DFT results

At the ωB97M-V//ωB97X-D3(BJ) level, the gas-phase dissociative electron attachment e⁻ + SiH2(OEt)2 → SiH2(OEt) + OEt⁻ (remark: not checked against measurements) shows an Eth (thermochemical, 0 K) of 3.46 eV.